Crystal, Symmetry, Case, Method, Remark, Result
Li2O2, P-6m2, n-type carriers, r²SCAN + spin-orbit coupling, -, Seebeck coefficient at 900 K (doping 1e+18 per cm³) -731 μV/K; Seebeck coefficient at 900 K (doping 1e+19 per cm³) -533 μV/K; Seebeck coefficient at 900 K (doping 1e+20 per cm³) -338 μV/K; Seebeck coefficient at 900 K (doping 1e+21 per cm³) -168 μV/K
V3LaO9, C2221, p-type transport, r²SCAN + spin-orbit coupling, -, Seebeck coefficient at 900 K (doping 1e+18 per cm³) 782 μV/K; Seebeck coefficient at 900 K (doping 1e+19 per cm³) 583 μV/K; Seebeck coefficient at 900 K (doping 1e+20 per cm³) 384 μV/K; Seebeck coefficient at 900 K (doping 1e+21 per cm³) 182 μV/K
Sr2LaBiO6, R-3, holes, r²SCAN + spin-orbit coupling, -, Seebeck coefficient at 900 K (doping 1e+18 per cm³) 881 μV/K; Seebeck coefficient at 900 K (doping 1e+19 per cm³) 683 μV/K; Seebeck coefficient at 900 K (doping 1e+20 per cm³) 485 μV/K; Seebeck coefficient at 900 K (doping 1e+21 per cm³) 288 μV/K
ordered GaAs0.75P0.25, P-43m, n-type carriers, HSE06 + spin-orbit coupling, -, Seebeck coefficient at 900 K (doping 1e+18 per cm³) -547 μV/K; Seebeck coefficient at 900 K (doping 1e+19 per cm³) -370 μV/K; Seebeck coefficient at 900 K (doping 1e+20 per cm³) -238 μV/K; Seebeck coefficient at 900 K (doping 1e+21 per cm³) -114 μV/K
pyrite-type PbO2, Pa-3, electrons, HSE06 + spin-orbit coupling, "Its coefficient falls faster with doping than any band allows, so the sums have failed", Seebeck coefficient at 900 K (doping 1e+18 per cm³) -39 μV/K; Seebeck coefficient at 900 K (doping 1e+19 per cm³) -42 μV/K; Seebeck coefficient at 900 K (doping 1e+20 per cm³) -53 μV/K
β-PbTeO3, -, p-type transport, HSE06 + spin-orbit coupling, -, Seebeck coefficient at 900 K (doping 1e+18 per cm³) 795 μV/K; Seebeck coefficient at 900 K (doping 1e+19 per cm³) 596 μV/K; Seebeck coefficient at 900 K (doping 1e+20 per cm³) 398 μV/K; Seebeck coefficient at 900 K (doping 1e+21 per cm³) 201 μV/K
C5H8LiNO4, P1, electrons, r²SCAN + spin-orbit coupling, "The electrons are so heavy that they may hop rather than move in bands, which the calculation assumes", Seebeck coefficient at 900 K (doping 1e+18 per cm³) -788 μV/K; Seebeck coefficient at 900 K (doping 1e+19 per cm³) -589 μV/K; Seebeck coefficient at 900 K (doping 1e+20 per cm³) -391 μV/K; Seebeck coefficient at 900 K (doping 1e+21 per cm³) -192 μV/K
GeF2, Pnma, p-type transport, r²SCAN + spin-orbit coupling, -, Seebeck coefficient at 900 K (doping 1e+18 per cm³) 875 μV/K; Seebeck coefficient at 900 K (doping 1e+19 per cm³) 676 μV/K; Seebeck coefficient at 900 K (doping 1e+20 per cm³) 478 μV/K; Seebeck coefficient at 900 K (doping 1e+21 per cm³) 279 μV/K
VAg3O4, C2/c, p-type transport, r²SCAN + spin-orbit coupling, "The undoped crystal's own electrons and holes change the coefficient by 10 μV/K or more up to 10¹⁸ per cm³ at 900 K, and the second set's often at heavier doping and lower temperature too. Those values hang on the gap, and on giving electrons and holes the same relaxation time. r2SCAN usually makes a gap too narrow. HSE06 gives these bands a gap of 2.03 eV", Seebeck coefficient at 900 K (doping 1e+18 per cm³) 542 μV/K; Seebeck coefficient at 900 K (doping 1e+19 per cm³) 548 μV/K; Seebeck coefficient at 900 K (doping 1e+20 per cm³) 353 μV/K; Seebeck coefficient at 900 K (doping 1e+21 per cm³) 160 μV/K
Ba2PO3N, Pnma, electrons, HSE06 + spin-orbit coupling, -, Seebeck coefficient at 900 K (doping 1e+18 per cm³) -734 μV/K; Seebeck coefficient at 900 K (doping 1e+19 per cm³) -536 μV/K; Seebeck coefficient at 900 K (doping 1e+20 per cm³) -339 μV/K; Seebeck coefficient at 900 K (doping 1e+21 per cm³) -150 μV/K
O3-ScNaO2, R-3m, n-type carriers, HSE06 + spin-orbit coupling, -, Seebeck coefficient at 900 K (doping 1e+18 per cm³) -760 μV/K; Seebeck coefficient at 900 K (doping 1e+19 per cm³) -562 μV/K; Seebeck coefficient at 900 K (doping 1e+20 per cm³) -366 μV/K; Seebeck coefficient at 900 K (doping 1e+21 per cm³) -181 μV/K
wurtzite-stannite ZnAg2SiS4, -, n-type carriers, HSE06 + spin-orbit coupling, -, Seebeck coefficient at 900 K (doping 1e+18 per cm³) -454 μV/K; Seebeck coefficient at 900 K (doping 1e+19 per cm³) -260 μV/K; Seebeck coefficient at 900 K (doping 1e+20 per cm³) -101 μV/K
RbSb2, C2/m, n-type carriers, r²SCAN + spin-orbit coupling, "The undoped crystal's own electrons and holes change the coefficient by 10 μV/K or more up to 10¹⁸ per cm³ at 600 K and up to 10¹⁹ at 900 K, and the second set's often at heavier doping and lower temperature too. Those values hang on the gap, and on giving electrons and holes the same relaxation time. r2SCAN usually makes a gap too narrow. HSE06 gives these bands a gap of 0.83 eV", Seebeck coefficient at 900 K (doping 1e+18 per cm³) -209 μV/K; Seebeck coefficient at 900 K (doping 1e+19 per cm³) -440 μV/K; Seebeck coefficient at 900 K (doping 1e+20 per cm³) -300 μV/K; Seebeck coefficient at 900 K (doping 1e+21 per cm³) -134 μV/K
MgBaAsF, P4/nmm, n-type carriers, r²SCAN + spin-orbit coupling, -, Seebeck coefficient at 900 K (doping 1e+18 per cm³) -556 μV/K; Seebeck coefficient at 900 K (doping 1e+19 per cm³) -360 μV/K; Seebeck coefficient at 900 K (doping 1e+20 per cm³) -179 μV/K
MgHfN2, I41/amd, electrons, HSE06 + spin-orbit coupling, -, Seebeck coefficient at 900 K (doping 1e+18 per cm³) -506 μV/K; Seebeck coefficient at 900 K (doping 1e+19 per cm³) -310 μV/K; Seebeck coefficient at 900 K (doping 1e+20 per cm³) -134 μV/K
CdSnAsP, I212121, electrons, HSE06 + spin-orbit coupling, -, Seebeck coefficient at 900 K (doping 1e+18 per cm³) -291 μV/K; Seebeck coefficient at 900 K (doping 1e+19 per cm³) -132 μV/K
Ba5Sb3F, I4/mcm, n-type carriers, HSE06 + spin-orbit coupling, -, Seebeck coefficient at 900 K (doping 1e+18 per cm³) -596 μV/K; Seebeck coefficient at 900 K (doping 1e+19 per cm³) -447 μV/K; Seebeck coefficient at 900 K (doping 1e+20 per cm³) -258 μV/K; Seebeck coefficient at 900 K (doping 1e+21 per cm³) -86 μV/K
PtRb3H5, P4/mbm, n-type carriers, HSE06 + spin-orbit coupling, -, Seebeck coefficient at 900 K (doping 1e+18 per cm³) -734 μV/K; Seebeck coefficient at 900 K (doping 1e+19 per cm³) -536 μV/K; Seebeck coefficient at 900 K (doping 1e+20 per cm³) -338 μV/K; Seebeck coefficient at 900 K (doping 1e+21 per cm³) -141 μV/K
CrAl6Sr4O16, I-4m2, n-type carriers, HSE06 + spin-orbit coupling, "The electrons are so heavy that they may hop rather than move in bands, which the calculation assumes", Seebeck coefficient at 900 K (doping 1e+18 per cm³) -741 μV/K; Seebeck coefficient at 900 K (doping 1e+19 per cm³) -542 μV/K; Seebeck coefficient at 900 K (doping 1e+20 per cm³) -343 μV/K; Seebeck coefficient at 900 K (doping 1e+21 per cm³) -135 μV/K
BiCO3F, P-62m, n-type carriers, HSE06 + spin-orbit coupling, -, Seebeck coefficient at 900 K (doping 1e+18 per cm³) -704 μV/K; Seebeck coefficient at 900 K (doping 1e+19 per cm³) -506 μV/K; Seebeck coefficient at 900 K (doping 1e+20 per cm³) -310 μV/K; Seebeck coefficient at 900 K (doping 1e+21 per cm³) -139 μV/K
MgCuP, Pnma, holes, HSE06 + spin-orbit coupling, -, Seebeck coefficient at 900 K (doping 1e+18 per cm³) 33 μV/K; Seebeck coefficient at 900 K (doping 1e+19 per cm³) 320 μV/K; Seebeck coefficient at 900 K (doping 1e+20 per cm³) 233 μV/K; Seebeck coefficient at 900 K (doping 1e+21 per cm³) 85 μV/K
CaGaO4B, Ccc2, n-type carriers, r²SCAN + spin-orbit coupling, -, Seebeck coefficient at 900 K (doping 1e+18 per cm³) -552 μV/K; Seebeck coefficient at 900 K (doping 1e+19 per cm³) -355 μV/K; Seebeck coefficient at 900 K (doping 1e+20 per cm³) -170 μV/K
PtCs2H4, P42/mnm, p-type transport, r²SCAN + spin-orbit coupling, "The holes are so heavy that they may hop rather than move in bands, which the calculation assumes", Seebeck coefficient at 900 K (doping 1e+18 per cm³) 823 μV/K; Seebeck coefficient at 900 K (doping 1e+19 per cm³) 625 μV/K; Seebeck coefficient at 900 K (doping 1e+20 per cm³) 426 μV/K; Seebeck coefficient at 900 K (doping 1e+21 per cm³) 223 μV/K
Tl2TeCl6, Fm-3m, holes, r²SCAN + spin-orbit coupling, -, Seebeck coefficient at 900 K (doping 1e+18 per cm³) 794 μV/K; Seebeck coefficient at 900 K (doping 1e+19 per cm³) 595 μV/K; Seebeck coefficient at 900 K (doping 1e+20 per cm³) 396 μV/K; Seebeck coefficient at 900 K (doping 1e+21 per cm³) 192 μV/K
rhombohedral UCaO4, -, p-type transport, HSE06 + spin-orbit coupling, -, Seebeck coefficient at 900 K (doping 1e+18 per cm³) 871 μV/K; Seebeck coefficient at 900 K (doping 1e+19 per cm³) 672 μV/K; Seebeck coefficient at 900 K (doping 1e+20 per cm³) 474 μV/K; Seebeck coefficient at 900 K (doping 1e+21 per cm³) 274 μV/K
Ag2BaGeSe2S2, C2, n-type carriers, HSE06 + spin-orbit coupling, -, Seebeck coefficient at 900 K (doping 1e+18 per cm³) -561 μV/K; Seebeck coefficient at 900 K (doping 1e+19 per cm³) -365 μV/K; Seebeck coefficient at 900 K (doping 1e+20 per cm³) -186 μV/K; Seebeck coefficient at 900 K (doping 1e+21 per cm³) -76 μV/K
DyCsS2, P63/mmc, n-type carriers, DFT-HSE06, -, Seebeck coefficient at 900 K (doping 1e+18 per cm³) -652 μV/K; Seebeck coefficient at 900 K (doping 1e+19 per cm³) -454 μV/K; Seebeck coefficient at 900 K (doping 1e+20 per cm³) -260 μV/K; Seebeck coefficient at 900 K (doping 1e+21 per cm³) -93 μV/K
ordered Cd0.5Zn0.5Te, I-42d, n-type carriers, r²SCAN + spin-orbit coupling, -, Seebeck coefficient at 900 K (doping 1e+18 per cm³) -354 μV/K; Seebeck coefficient at 900 K (doping 1e+19 per cm³) -174 μV/K; Seebeck coefficient at 900 K (doping 1e+20 per cm³) -77 μV/K
KNO2, Cm, n-type carriers, r²SCAN + spin-orbit coupling, "The electrons are so heavy that they may hop rather than move in bands, which the calculation assumes", Seebeck coefficient at 900 K (doping 1e+18 per cm³) -864 μV/K; Seebeck coefficient at 900 K (doping 1e+19 per cm³) -666 μV/K; Seebeck coefficient at 900 K (doping 1e+20 per cm³) -467 μV/K; Seebeck coefficient at 900 K (doping 1e+21 per cm³) -266 μV/K
clinopyroxene ZnCaGe2O6, C2/c, n-type carriers, r²SCAN + spin-orbit coupling, -, Seebeck coefficient at 900 K (doping 1e+18 per cm³) -506 μV/K; Seebeck coefficient at 900 K (doping 1e+19 per cm³) -310 μV/K; Seebeck coefficient at 900 K (doping 1e+20 per cm³) -134 μV/K
Sn3S4, C2/m, p-type transport, HSE06 + spin-orbit coupling, -, Seebeck coefficient at 900 K (doping 1e+18 per cm³) 263 μV/K; Seebeck coefficient at 900 K (doping 1e+19 per cm³) 423 μV/K; Seebeck coefficient at 900 K (doping 1e+20 per cm³) 250 μV/K; Seebeck coefficient at 900 K (doping 1e+21 per cm³) 119 μV/K
Sr2CN2F2, P-3m1, p-type transport, r²SCAN + spin-orbit coupling, "The holes are so heavy that they may hop rather than move in bands, which the calculation assumes", Seebeck coefficient at 900 K (doping 1e+18 per cm³) 905 μV/K; Seebeck coefficient at 900 K (doping 1e+19 per cm³) 707 μV/K; Seebeck coefficient at 900 K (doping 1e+20 per cm³) 508 μV/K; Seebeck coefficient at 900 K (doping 1e+21 per cm³) 308 μV/K